Computed values

GGA-PBEsol run on zinc-blende CdS in F-43m, Ge substituting for S, 1 in 16 finished: theoretical largest E_g near the Fermi energy = 0.381 eV, theoretical energy separation between the highest filled and lowest empty states = 0.000 eV; vs measured: undoped CdS (sphalerite, F-43m): band gap 2.42 eV (298 K)
HSE12s+SOC run on fluorite-type PtSn2 in Fm-3m finished: D(E) averaged from about 0.2 eV below to about 0.2 eV above E_F = 0.290 states/eV per atom, avg. Fermi velocity v_F = 9.463 10⁵ m/s
r2SCAN+rVV10 run on Ge2As2Te5 in P-3m1, no. 164, Cl_Te defect (next to 3 As), 5% Cl finished: lattice parameter along the a axis = 4.115 Å, unit cell dimension c = 16.68 Å, ⟨d⟩ from the doped site to its 3 NNs = 2.904 Å, volume change per atom = -1.136 %
GGA-PBEsol run on hexagonal Gd2O2S in P-3m1, no. 164, (10-11) face, 5.9 Å film finished: surface formation energy = 1.62 J/m²